Computed values

## chalcopyrite MgSnAs2 (I-42d), temperature: 600, bands: hse06, carriers: electrons, doping: 19
r²SCAN's bands fitted to HSE06's (with spin-orbit coupling) results
HSE06+SOC band gap of the bands used: 1.43 eV